Simulation summary

At the vdW-DF-cx level, SrSc2HfO6 [P-3m1, #164] shows a calculated smallest direct gap of 3.285 eV. At the PBEsol+SOC level, RbCeS2 [R-3m, #166] (+2.4% uniaxial deformation along [1-100]) shows a magnetic moment of 0.24 μB/atom. At the GGA-PBEsol level, In2C3N6 [C2/m] shows an electron effective mass of 0.58 m_e. According to r²SCAN, Ba2CuPdGe6 [Amm2] has a density of states within about 0.2 eV of the Fermi level of 0.317 states/eV per atom.